Calculated properties

Within r2SCAN, Ni3Zn (Pm-3m) is found to have a modulus of elasticity in shear of 77 GPa and a modulus of elasticity of 203 GPa.
Within r2SCAN, Zr3Cd2O (P4_132, No. 213) is found to have a modulus of elasticity in shear of 70 GPa and a modulus of elasticity of 178 GPa.
Within r²SCAN+rVV10, Y3MgAl2 (P-3m1, No. 164) is found to have a modulus of elasticity in shear of 39 GPa and a modulus of elasticity of 97 GPa.
Within r²SCAN+rVV10, PdInSn2 (P4/mmm, No. 123) is found to have a modulus of elasticity in shear of 8 GPa and a modulus of elasticity of 23 GPa.
simple cubic BaBiO3 was studied in PBEsol, where its modulus of elasticity in shear equals 62 GPa and its modulus of elasticity equals 158 GPa.
Within r²SCAN+U, FeIn(BO3)2 (R-3, No. 148) is found to have a modulus of elasticity in shear of 88 GPa and a modulus of elasticity of 229 GPa.
antifluorite K2O was studied in r²SCAN+rVV10, where its modulus of elasticity in shear equals 16 GPa and its modulus of elasticity equals 40 GPa.
Within r2SCAN, Zr3Cu4Si2 (P-62m, No. 189) is found to have a modulus of elasticity in shear of 84 GPa and a modulus of elasticity of 213 GPa.
CrGa2 (C2/c, No. 15) was studied in r2SCAN, where its modulus of elasticity in shear equals 54 GPa and its modulus of elasticity equals 132 GPa.
Within r2SCAN, HgCd3Te4 (P-43m) is found to have a modulus of elasticity in shear of 14 GPa and a modulus of elasticity of 38 GPa.
monoclinic PdSe2 was studied in r²SCAN+rVV10, where its modulus of elasticity in shear equals 33 GPa and its modulus of elasticity equals 83 GPa.
Within r²SCAN+rVV10, RuSb (Pnma) is found to have a modulus of elasticity in shear of 61 GPa and a modulus of elasticity of 162 GPa.
Within r2SCAN, BaCd (Pm-3m, No. 221) is found to have a modulus of elasticity in shear of 14 GPa and a modulus of elasticity of 34 GPa.
Within r²SCAN+U, wurtzite CoO (P63mc) is found to have a modulus of elasticity in shear of 35 GPa and a modulus of elasticity of 97 GPa. Experimentally, CoO (Fm-3m) has a Young's modulus of 170 GPa (before the drop near the Néel temperature). Experimentally, CoO (cubic, Fm-3m) has a shear modulus of 70 GPa (293 K, polycrystal average from single-crystal data).
Within r2SCAN, ZrRh6Ge4 (P-6m2, No. 187) is found to have a modulus of elasticity in shear of 77 GPa and a modulus of elasticity of 205 GPa.
Within r²SCAN+rVV10, K3V5O14 (P31m) is found to have a modulus of elasticity in shear of 24 GPa and a modulus of elasticity of 63 GPa.